When an O atom (bonded to 1 In, 1 Ga and 1 Zn; to 2 In and 1 Ga without the defect; 1.79 Å from the defect) at an O vacancy (charge +2; the missing O was bonded to 1 In, 1 Ga and 1 Zn; nearest metals Zn at 1.9 Å, In at 2.2 Å, Ga at 2.5 Å, Ga at 3.2 Å and Ga at 3.3 Å) in low-density non-crystalline InGaZnO<sub>4</sub> (mass density 4.75 g/cm³) is calculated with LAK on r2SCAN geometries (remark: such values missed their lab check; a learned potential made the glass), the C_Q(¹⁷O) is 5.35 MHz.